First-principles data

When orthorhombic ScLiBr4 in Cmmm is calculated with DFT (LDA), the direction-averaged hole mass mh (harmonic mean) is 1.174 mₑ. We ran DFT (PBEsol) on orthorhombic SnPbBi2O6 in Pmm2 and found that its direction-averaged hole mass mh (harmonic mean) is 1.038 mₑ. We ran r2SCAN+rVV10 on AlBN2 in Cm (+1% biaxial strain in the (001) plane) (remark: doubtful) and found that its direction-averaged hole mass mh (harmonic mean) is 0.963 mₑ. We ran DFT (PBE) on orthorhombic Zr3HfO8 in Immm and found that its direction-averaged hole mass mh (harmonic mean) is 1.967 mₑ, its G_Hill is 94.66 GPa and its E_VRH is 245.0 GPa. We ran PBE+D3(BJ) on rhombohedral InLiPI in R3m (remark: doubtful) and found that its direction-averaged hole mass mh (harmonic mean) is 0.383 mₑ. We ran DFT (LDA) on trigonal Zn3Cd3S5Se in P3m1 and found that its direction-averaged hole mass mh (harmonic mean) is 0.378 mₑ. When orthorhombic NbScO4 in Cmmm is calculated with LAK, the direction-averaged hole mass mh (harmonic mean) is 2.155 mₑ. We ran PBEsol+D3(BJ) on rhombohedral Sb2STe2 in R3m (remark: doubtful: the gap is so narrow that the bands may be inverted) and found that its direction-averaged hole mass mh (harmonic mean) is 0.097 mₑ. We ran DFT (LDA) on demicheleite-(I) (BiSI) in Pnma (-1.5% uniaxial strain along [100]) (remark: doubtful) and found that its direction-averaged hole mass mh (harmonic mean) is 0.651 mₑ. We ran WC on tetragonal SnZrPb2O6 in P4/mmm (remark: doubtful) and found that its direction-averaged hole mass mh (harmonic mean) is 1.661 mₑ. We ran DFT (LDA) on trigonal ZrSi5C6 in P3m1 (remark: doubtful) and found that its direction-averaged hole mass mh (harmonic mean) is 0.570 mₑ. We ran PBEsol+D3(BJ) on tetragonal CuLiCl2 in P4/mmm (remark: doubtful) and found that its direction-averaged hole mass mh (harmonic mean) is 0.713 mₑ.